First-principles data

We ran HSE06 on ZnSnAs2P12 in Pnma, orthorhombic and found that its E_g^HSE06 is 1.14 eV. When KLiY2O4 in P2/m, monoclinic is calculated with r2SCAN, the ρ is 4.10 g/cm3, the energy relative to competing phases is 52 meV atom⁻¹ and the cohesive energy E_c is 5.80 eV atom⁻¹. We ran r2SCAN on TiV2Ru5Ge2 in P4/mbm, tetragonal and found that its maximum local moment m_max is 1.73 Bohr magnetons, its saturation magnetization is 0.19 T, its magnitude of the spin polarization at the Fermi level is 41 % and its lowest energy among non-FM spin configurations, referenced to FM is 7 meV per magnetic atom. We ran HSE06 on Li3OI in Pm-3m and found that its calculated smallest valence-to-conduction band separation at the same k-point is 5.35 eV. We ran HSE06 on Al2TeSe in P-3m1, trigonal and found that its calculated smallest valence-to-conduction band separation at the same k-point is 2.20 eV. We ran PBE saddle and defect formation energies on 200 nm-grained aluminum with Σ5(310) coincidence site lattice boundaries and an addition of 1% yttrium and found that its self-diffusion activation energy in the solute-covered boundary is 1.05 eV. We ran r2SCAN on LaRh4B4 in P42/n, tetragonal and found that its net spin moment is 0.00 μB/atom. When CuIn2Se3Br in Cm, monoclinic is calculated with r2SCAN, the atomic volume is 28.0 Å³/atom. We ran our DFT code (PBEsol) on HfO2: polar orthorhombic HfO2 with 1 O and 2 Ti added, and 2 Hf removed, in charge state −2, structure 9d5b8e and found that its total energy change from the initial state is -0.21 eV. When NdPaN2Se in P2/m is calculated with r2SCAN, the elastic shear modulus is 66 GPa and the tensile modulus is 167 GPa. When NeArAs4O6 in Cm is calculated with vdW-DF3-opt2, the energy relative to competing phases is 17 meV atom⁻¹. We ran VASP (vdW-DF2) on the GeHI2(CN) structure and found that its molar lattice energy is 85.9 kJ/mol and its V_m is 105 cm³/mol. When Cu on Rh(100), at 400 K and 3.5 ML/s is calculated with VASP (PBE), the diffusion barrier on the terrace is 0.561 eV, the energy barrier for descending a step is 0.402 eV, the base-10 logarithm of the areal density of islands in cm⁻² is 12.82, the uncovered fraction of the seed surface after depositing 1 ML is 8.00 % and the atoms incorporated in the seed via site exchange is 0.0 %. When LuAgTe2 in R-3m, rhombohedral is calculated with r2SCAN+rVV10, the atomic volume is 28.0 Å³/atom. When AlN: AlN with 5 N added, in charge state +2, structure b30247 is calculated with our DFT code (PBEsol), the total energy change from the initial state is 0.17 eV. When a (1 0 0) slab of PbGeS2 in P-1, triclinic is calculated with r2SCAN+rVV10, the surface energy per unit area is 0.31 J/m^2. We ran r2SCAN on interstitial H in Co3CuAl4 in Im-3m, cubic and found that its H–host binding energy for a single guest atom is -0.65 eV, its volume change on inserting one H atom is 3.6 Å³ and its H-induced change in net cell magnetic moment (one atom added) is 0.12 Bohr magnetons. When a neutral Si vacancy in HP3-silicon(IV) sulfide is calculated with r2SCAN, the net magnetic moment of the vacancy supercell relative to the pristine supercell is 0.00 Bohr magnetons. We ran r2SCAN on interstitial He in La3Ni4Si4 in Immm, orthorhombic and found that its He–host binding energy for a single guest atom is -1.30 eV, its volume change on inserting one He atom is 3.7 Å³ and its He-induced change in net cell magnetic moment (one atom added) is 0.00 Bohr magnetons. When RbRhPtPb2 in I-4m2, tetragonal is calculated with PBE, the atomic volume is 29.1 Å³/atom. We ran r2SCAN on a (0 1 0) slab of BaNb2O3N in Pmm2, orthorhombic and found that its surface energy per unit area is 0.94 J/m^2. We ran r2SCAN+D4 on 1T-silicon ditelluride and found that its atomic volume is 28.1 Å³/atom. When WSe2 doped to 10^20.6 cm⁻³ with niobium and grown at 1100 °C in 10^0 bar of hydrogen with the anion chemical potential a fraction 0.55 of the way from the anion-poor to the anion-rich limit is calculated with VASP (PBEsol with hybrid band edges), the log10 of the p-type carrier density in 1/cm³ is 20.57, the common logarithm of the solubility per cubic centimeter is 20.93 and the thermodynamic supersaturation is -0.187 eV. When ThNH in F-43m, cubic is calculated with r2SCAN+rVV10, the net spin moment is 0.00 μB/atom.